First-principles data

| Crystal | Symmetry | System | Functional | ΔH$_f$ [eV/atom] | experiment |
|---|---|---|---|---|---|
| Ru$_2$VO$_5$ | #31 | - | r2SCAN+U | -1.60 | - |
| InAlSn | P4/nmm | - | r2SCAN meta-GGA | 0.15 | - |
| Cr$_6$Ru | #65 | - | r2SCAN meta-GGA | 0.05 | - |
| Bi2SnS5 | P21/m | - | r2SCAN+rVV10 | -0.46 | - |
| Tm$_5$OsTe$_4$ | #87 | - | r2SCAN+rVV10 | -1.22 | - |
| Zr$_2$Zn$_2$Sn | #12 | - | r2SCAN meta-GGA | -0.43 | - |
| Mo9O26 | P2/c | - | r2SCAN+U | -1.92 | Mo9O26 (phase not stated): formation enthalpy = -6585.8 kJ/mol (298 K) |
| Cr$_3$GaC | #63 | - | r2SCAN meta-GGA | -0.03 | - |
| YF$_3$ | #176 | ISPIN = 1 | r2SCAN+rVV10 | -4.51 | YF3 (Pnma): formation enthalpy = -1718.4 kJ/mol (298 K) |
| V4MnNiIrSn | P-3m1 | - | r2SCAN meta-GGA | -0.34 | - |
| Cr$_3$Fe$_3$BP$_2$ | #189 | - | r2SCAN meta-GGA | -0.35 | - |
| Cu$_3$FeGaRh$_3$O$_9$ | #156 | - | r2SCAN+U | -1.17 | - |
| NiB$_8$ | #166 | - | r2SCAN meta-GGA | 0.16 | - |
| CaNb$_{16}$O$_{40}$ | #139 | - | r2SCAN meta-GGA | -2.90 | - |
| LiSr$_8$Ti$_4$Os$_3$O$_{24}$ | #221 | - | r2SCAN+U | -2.85 | - |
| Ga$_3$N$_2$ | #44 | - | r2SCAN meta-GGA | -0.16 | - |